Calculated properties

Crystal  Symmetry  System  Method  Remark  Surface energy per unit area [J/m^2]  measured
WIrO4  Cmmm  (100) surface, 13.2 Å film  MACE-MPA-0 (machine-learned potential)  -  1.09  -
HfO8Zr3  Immm  (001) slab, 6.9 Å film  AM05  doubtful: it includes the strain energy of another functional's geometry  0.75  -
c-boron monophosphide  -  (110) slab, 8.0 Å film  PBE+D3(BJ)  doubtful: it includes the strain energy of another functional's geometry  2.46  -
TaCo2Al  P4/mmm  (110) surface, 9.8 Å film  r²SCAN  doubtful: it includes the strain energy of another functional's geometry  2.61  -
Y2O3  R-3c  (0001) surface, 15.2 Å film  PBEsol  doubtful: it includes the strain energy of another functional's geometry  1.47  Y2O3 (cubic, Ia-3): mean surface energy = 1.66 J/m² (surface enthalpy)
HfSi4Ti  F222  (110) slab, 8.5 Å film  PBE  -  2.09  -
Ge2NiPd  Pmn21  (010) slab, 16.7 Å film  PBEsol  -  1.70  -
GeNiPtSi  P21/m  (010) slab, 7.1 Å film  optB88-vdW  doubtful: it includes the strain energy of another functional's geometry  1.63  -
Al3Rh  P4/mmm  (110) slab, 8.0 Å film  WC  -  1.72  -
Pb2SeTe  R-3m  (11-20) slab, 6.6 Å film  MACE-MPA-0 (machine-learned potential)  -  0.39  -
Al3As2Sb  P3m1  (11-20) slab, 10.3 Å film  CHGNet 0.3.0 (machine-learned potential)  -  0.36  -
C4Hf3Nb  R-3m  (11-20) slab, 6.5 Å film  PBE  -  3.35  -
CsAg3S2  C2/m  (100) surface, 7.3 Å film  PBEsol  -  0.49  -
ruthenium metal  -  (11-20) slab, 4.1 Å film  PBEsol  doubtful: it includes the strain energy of another functional's geometry  3.72  -
PdSn4  Ccce  (001) slab, 6.4 Å film  PBEsol  -  0.76  -
α-quartz SiO2  P3221  (0001) surface, 5.5 Å film  rigid-ion Morse (force field)  -  2.65  SiO2 (quartz, P3121): mean surface energy = 0.78 J/m² (powder)
Cu3Au-type Pt3Ti  -  (111) slab, 11.3 Å film  optB88-vdW  doubtful: it includes the strain energy of another functional's geometry  2.02  -
MoSi4W  C2/m  (100) slab, 7.8 Å film  PET-MAD-S 1.6 (machine-learned potential)  -  2.13  -
chalcopyrite AGS  I-42d  (110) slab, 8.2 Å film  PBEsol  doubtful: it includes the strain energy of another functional's geometry  0.43  -
aluminium antimonide  -  (110) slab, 8.8 Å film  SevenNet-l3i5 (machine-learned potential)  -  0.48  -
BiPPd2Sr  I4mm  (110) slab, 6.6 Å film  optB88-vdW  doubtful: it includes the strain energy of another functional's geometry  0.70  -
GeMgO6Sc2  P21/c  (010) slab, 10.6 Å film  r²SCAN  -  1.60  -
rutile hafnium dioxide  -  (110) slab, 10.4 Å film  r2SCAN+rVV10  -  1.57  -
rutile titania  -  (001) slab, 7.4 Å film  SevenNet-0 (machine-learned potential)  -  1.43  TiO2 (rutile, P42/mnm): mean surface energy = 2.2 J/m² (anhydrous surface)
In5AsSb4  I-4m2  (100) surface, 4.7 Å film  PBE  -  0.30  -
NbO8Sc2Ta  Immm  (001) slab, 10.3 Å film  r²SCAN  -  0.65  -
MnNb  R-3m  (10-10) slab, 6.0 Å film  PBEsol  doubtful: it includes the strain energy of another functional's geometry  2.24  -
Al2AsP  Pmn21  (110) slab, 10.2 Å film  PW91  doubtful: it includes the strain energy of another functional's geometry  0.71  -
Ga2NbSc  P4/mmm  (110) slab, 4.1 Å film  PBEsol  -  1.39  -
TiSiO4  Pmn21  (100) surface, 4.2 Å film  PBEsol  -  2.06  -
Ta2W2Mo  Cm  (010) surface, 4.5 Å film  PET-OMat-S (machine-learned potential)  -  2.72  -
La2Ni2In  P4/mbm  (100) surface, 3.8 Å film  PET-OMat-S (machine-learned potential)  -  0.89  -